According to ωB97X-D3(BJ), gaseous C5Me5⁺ (triplet, cation of: pentamethylcyclopentadienyl radical) has a minimum C-H bond length of 1.097 Å, a longest C-H bond of 1.105 Å, a minimum C-C bond length of 1.432 Å and a longest C–C bond distance of 1.486 Å.
According to ωB97X-D3(BJ), gaseous NHtBu⁻ (singlet, anion of: tert-butylaminyl radical) has a minimum C-H bond length of 1.103 Å, a longest C-H bond of 1.111 Å, a minimum C-C bond length of 1.541 Å, a longest C–C bond distance of 1.558 Å, a r(C–N) of 1.439 Å and a r(N–H) of 1.025 Å.
At the ωB97X-D3(BJ) level, gaseous CH2=CMeCOOMe⁻ (doublet, anion of: methyl methacrylate) (remark: the ion is at best metastable) shows a minimum C-H bond length of 1.092 Å, a longest C-H bond of 1.106 Å, a minimum C-O bond length of 1.257 Å, a longest C-O bond of 1.414 Å, a minimum C-C bond length of 1.410 Å and a longest C–C bond distance of 1.514 Å.
At the ωB97X-D3(BJ) level, gaseous Hdmap (name: 1-dimethylamino-2-propanol) shows a minimum C-H bond length of 1.100 Å, a longest C-H bond of 1.111 Å, a minimum C-C bond length of 1.520 Å, a longest C–C bond distance of 1.531 Å, a r(C–O) of 1.420 Å and a r(O–H) of 0.971 Å.
According to ωB97X-D3(BJ), gaseous AcOEt (name: ethyl acetate) has a minimum C-H bond length of 1.096 Å, a longest C-H bond of 1.101 Å, a minimum C-C bond length of 1.508 Å, a longest C–C bond distance of 1.514 Å, a minimum C-O bond length of 1.207 Å and a longest C-O bond of 1.441 Å.
According to ωB97X-D3(BJ), gaseous EtCHO (name: propanal) has a minimum C-H bond length of 1.091 Å, a longest C-H bond of 1.111 Å, a minimum C-C bond length of 1.507 Å, a longest C–C bond distance of 1.521 Å and a r(C–O) of 1.203 Å.
At the ωB97X-D3(BJ) level, gaseous OCH3 (name: methoxy radical) shows a minimum C-H bond length of 1.099 Å, a longest C-H bond of 1.107 Å and a distance between C and O of 1.367 Å.
At the ωB97X-D3(BJ) level, gaseous C2H3F⁺ (doublet, cation of: fluoroethylene) shows a minimum C-H bond length of 1.086 Å, a longest C-H bond of 1.091 Å, a C-C internuclear distance of 1.407 Å and a r(C–F) of 1.269 Å.